DFT results

| Compound | Symmetry | Theory | m_orb(Fe) for M ∥ b [μB] | m_orb(Cl) for M ∥ b [μB] | Local orbital moment on Fe for spin quantisation along the a axis [μB] | Local orbital moment on Cl for spin quantisation along the a axis [μB] |
|---|---|---|---|---|---|---|
| FeCl2F | Pnna | r2SCAN + SOC | 0.026 | 0.005 | 0.023 | 0.005 |